Calculations on a sheet of Sn3O4 (space group P21/c) (1 layer) with BEEF-vdW yield an average electron effective mass of 0.75 m₀.
With DFT (r2SCAN), we obtain for a lead-for-indium substitution in zinc indium aluminum telluride (ZnInAlTe$_{4}$) (space group I-4) (sublattice concentration 1/8) a unit-cell parameter a of 6.221 Å, a unit-cell edge length c of 11.99 Å, an average bond length at the dopant site (4 nearest neighbors) of 2.997 Å and a per-atom volume change ΔV/V$_{0}$ of 0.774 %.
With DFT-PBEsol, we obtain for Ni6SnTe2 (space group I4mm) a DOS within ~0.2 eV of E$_{F}$ of 0.625 states/eV per atom.
With DFT (r2SCAN), we obtain for the (10-10) surface of intermetallic MnAl$_{5}$ (space group P-62m) (12.1 Å slab) a surface energy σ of 1.41 J/m^2.
With r2SCAN+rVV10, we obtain for the (11-20) surface of magnesium lanthanum nickel phosphide (MgLaNi$_{2}$P$_{2}$) (space group P-3m1) (7.9 Å slab) a work function φ of 3.70 eV.
With EAM (force field), we obtain for intermetallic Ti$_{4}$AgAl$_{5}$ (space group P4/mmm) a softest optical mode frequency at q = 0 (negative if unstable) of 37.42 cm-1.
Calculations on a hafnium-for-tantalum substitution in AlB2-type tantalum diboride (sublattice concentration 1/8) with WC yield a DOS within ~0.4 eV of E$_{F}$ of 0.306 states/eV per atom.
With DFT (r2SCAN), we obtain for a nitrogen-for-oxygen substitution in CeOPZn (space group R-3m) (sublattice concentration 1/8) a DOS within ~0.4 eV of E$_{F}$ of 0.401 states/eV per atom, a spin polarization P close to the Fermi level of 95.79 %, a net spin magnetization integrated over the cell of 7 Bohr magnetons and a highest spin magnetic moment among all atomic sites of 0.872 Bohr magnetons.
Calculations on platinum tin vanadium selenide (PtSnV$_{2}$Se$_{8}$) (space group C2/m) with rVV10 (remark: without LO-TO splitting) yield a maximum zone-center phonon frequency (no LO-TO splitting) of 230 cm-1.
Calculations on K substituting for La in MgLa2Rh3Ge4 (space group P-4m2) (1 in 8) with DFT-PBEsol yield a ΔE$_{sub}$ of 3.08 eV.
With rVV10, we obtain for a neutral titanium self-interstitial in hafnium titanium sulfide (HfTi$_{4}$S$_{10}$) (space group P-3m1) (60-atom simulation cell) a DOS within ~0.4 eV of E$_{F}$ of 0.389 states/eV per atom.
With hybrid DFT (HSE06), we obtain for the (110) surface of intermetallic RuPdGa$_{2}$ (space group P4/mmm) (8.6 Å slab) (remark: doubtful: it includes the strain energy of another functional's geometry) a surface energy σ of 1.51 J/m^2.
Calculations on yttrium scandium gallium nitride (YSc$_{3}$GaN$_{5}$) (space group Imm2) with DFT (r2SCAN) yield an average electron effective mass of 0.33 m₀.
With r2SCAN+SOC, we obtain for a neutral lanthanum monovacancy (12-fold site) in lanthanum platinum germanide (La$_{3}$Pt$_{4}$Ge$_{4}$) (space group Immm) (33-atom host supercell, chemical potentials taken from the elemental phases) (remark: doubtful: it includes the strain energy of another functional's geometry) a formation enthalpy of 4.81 eV.
Calculations on intermetallic Ni$_{10}$Sn$_{3}$ (space group P6$_{3}$/m) with hybrid DFT (HSE06) yield a DOS within ~0.4 eV of E$_{F}$ of 0.625 states/eV per atom.
Calculations on CS$_{2}$V$_{2}$ (space group P-3m1) with DFT (r2SCAN) (remark: doubtful: it includes the strain energy of another functional's geometry) yield a formation energy of -0.89 eV per atom.
Calculations on Zn substituting for In in AgInSe2 (space group R-3m) (25% Zn) with BEEF-vdW yield a DOS within ~0.4 eV of E$_{F}$ of 0.373 states/eV per atom.
With DFT-PBEsol, we obtain for manganese monoselenide (MnSe) (space group R-3m) (remark: not the ground state) a unit-cell parameter a of 3.727 Å and a unit-cell edge length c of 26.27 Å.
Calculations on a magnesium-for-calcium substitution in intermetallic Ca$_{2}$PtAl$_{3}$ (space group R-3m) (6.25% Mg doping) with DFT (r2SCAN) yield a unit-cell parameter a of 5.507 Å, a unit-cell edge length c of 13.38 Å, an average bond length at the dopant site (16 nearest neighbors) of 3.223 Å and a per-atom volume change ΔV/V$_{0}$ of -0.882 %.
With DFT (r2SCAN), we obtain for the (100) surface of yttrium cobalt aluminum carbide (YCo$_{2}$AlC) (space group Cmcm) (5.7 Å slab) an average distance from each atom to its closest neighbor of 2.017 Å, a separation of the film's two opposite outermost atomic planes of 3.944 Å and a shortest interatomic distance of 1.696 Å.
With DFT-PBEsol, we obtain for neutral antisite indium on the palladium sublattice in Heusler ErInPd$_{2}$ (32-atom host supercell, chemical potentials taken from the elemental phases) (remark: doubtful: the run may have ended in a false, metastable or unconverged electronic or spin state) a formation enthalpy of 1.54 eV.
Calculations on Hf$_{2}$Pt$_{2}$S$_{3}$Se$_{5}$ (space group Cm) with PET-OMat-S+D3(BJ) (machine-learned potential) yield a formation energy of -0.86 eV per atom.
Calculations on TaO (space group Pm-3m) with SevenNet-l3i5 (machine-learned potential) yield a formation energy of -2.02 eV per atom.
With DFT-PBEsol, we obtain for Ca4Ru2CoIrSn8 (space group Cm) a formation energy of -0.48 eV per atom.